{"formula": "4H-silicon carbide", "sg": "P6₃mc", "case": "substitutional vanadium on the silicon site complexed with substitutional scandium on the silicon site, 4H polytype, charge +1, spin 1/2, on the quasi-cubic site of Si and the quasi-cubic site of Si, about C1 symmetry, nucleus: C with 3 Si at 1.86 to 1.88 Å and 1 Sc at 2.17 Å, with the most spin", "xc": "PBEsol on HSE06 geometries", "isotropic ¹³C hyperfine coupling a [MHz]": 30.0, "axial ¹³C hyperfine coupling b (A∥ = a + 2b) [MHz]": 29.8, "net spin on the atom (in its Voronoi cell) [electrons]": 0.318}
{"formula": "carbon", "sg": "Fd3̄m", "case": "W_C, charge 0, spin 1, about Td symmetry, nucleus: C with 4 C at 1.53 to 1.55 Å, 4.38 Å from the atom with the most spin, mean of 12 alike", "xc": "DFT-HSE06", "isotropic ¹³C hyperfine coupling a [MHz]": 0.93, "axial ¹³C hyperfine coupling b (A∥ = a + 2b) [MHz]": 0.22, "net spin on the atom (in its Voronoi cell) [electrons]": 0.001}
{"formula": "sapphire (alumina)", "case": "(Zn_Al + C_Al) complex, charge +3, spin 3/2, about C3 symmetry, nucleus: C with 3 O at 1.29 Å, part of the defect, 2.86 Å from the atom with the most spin", "xc": "r²SCAN on HSE06 geometries", "remark": "a state with opposed spins is lower; the ground state is unsure; in a test radical the isotropic part was over 25% off the all-electron value", "isotropic ¹³C hyperfine coupling a [MHz]": 0.16, "axial ¹³C hyperfine coupling b (A∥ = a + 2b) [MHz]": 0.26}
{"formula": "alpha-quartz silica", "sg": "P3₂21", "case": "(Kᵢ + C_O) complex, charge +1, spin 1, about C1 symmetry, nucleus: C with 2 Si at 1.82 Å and 1 K at 2.75 Å, part of the defect and with the most spin", "xc": "r²SCAN on HSE06 geometries", "remark": "in a test radical the isotropic part was over 25% off the all-electron value", "isotropic ¹³C hyperfine coupling a [MHz]": 154, "axial ¹³C hyperfine coupling b (A∥ = a + 2b) [MHz]": -37.4}